{"formula": "(001) Ir₂Pd₃ surface", "sg": "Immm, no. 71", "case": "6.8 Å thick", "xc": "PBEsol", "work function [eV]": 4.9}
{"formula": "MoS₃SeW", "sg": "Cm, no. 8", "case": "2D slab, number of layers: 2", "xc": "vdW-DF-cx", "remark": "doubtful", "ionization potential [eV]": 5.8}
{"formula": "SeTeW", "sg": "Pm, no. 6", "case": "2D slab, number of layers: 2", "xc": "PBE+D3(BJ)", "cleavage energy [J/m²]": 0.6}
{"formula": "(100) MnP-type ruthenium monophosphide surface", "case": "8.2 Å thick", "xc": "PBE", "work function [eV]": 4.8}
{"formula": "Al₄N₅Y", "sg": "C2/m, no. 12", "xc": "PBEsol", "energy of formation [eV per atom]": -1.3}
{"formula": "O₄TaW", "sg": "Cmmm, no. 65", "xc": "LDA", "density of states within about 0.2 eV of the Fermi level [states/eV per atom]": 0.507}
{"formula": "CuSScTe", "sg": "Pmm2, no. 25", "case": "zirconium on the scandium site (Zr_Sc), 1 out of 8", "xc": "LDA", "remark": "doubtful: it includes the strain energy of another functional's geometry", "substitution energy [eV]": 0.9}
{"formula": "AlAsGa₂Sb₂", "sg": "P2₁, no. 4", "case": "zinc on the gallium site (Zn_Ga) (next to 4 Sb), 1 out of 8", "xc": "PET-MAD-S 1.6 (machine-learned potential)", "substitution energy [eV]": 0.4}
{"formula": "(100) indium(I) iodide surface", "sg": "Cmcm, no. 63", "case": "7.1 Å thick", "xc": "LDA", "electron affinity [eV]": 3.8}
{"formula": "(11-20) B₂NP surface", "sg": "R3m, no. 160", "case": "7.3 Å thick", "xc": "HSE06", "computed band gap [eV]": 1.1}
{"formula": "PtS₄Zr", "sg": "Imma, no. 74", "xc": "PET-MAD-S 1.6 (machine-learned potential)", "energy of formation [eV per atom]": -1.0}
{"formula": "ZrTiN2", "sg": "R-3m", "case": "neutral Ti vacancy, 28-atom cell, from the pure elements", "xc": "PBEsol", "defect formation energy [eV]": 3.5}